First-principles data

Within PBE, Al4ZrC4 (P-3m1) (under an applied pressure of 12 GPa) is found to have an average volume per atom of 11 Å³/atom.

When unstrained HgSe (tiemannite, F-43m) is measured, the density is 8.2 g/cm³. Within r2SCAN, zinc-blende HgSe (F-43m) (ε_biax = -1.2% in the (001) plane) is found to have a mass density of 7.865 g/cm³, an avg. NN distance rNN of 2.677 Å, a minimum first-shell coordination distance d_min of Se of 2.677 Å, a longest Se–neighbour distance in the first coordination sphere of 2.677 Å and a (001) out-of-plane strain of 1.825 %.

Pr3CdC (Pm-3m) was studied in PBE, where its enthalpy of formation equals -0.3 eV atom⁻¹.

Co3NiAl4 (R3) was studied in EAM (force field), where its frequency of the lowest Γ-point optical mode (negative values denote imaginary frequencies) equals 54.08 cm-1.